Calculations on a scandium atom occupying a bismuth lattice site (Sc_{Bi}) in BiSbTe₃ in P2/m, monoclinic (chemically ordered alloy) with DD-RSH-CAM (remark: this method missed its lab check) yield an only stable charge of 0.00 e.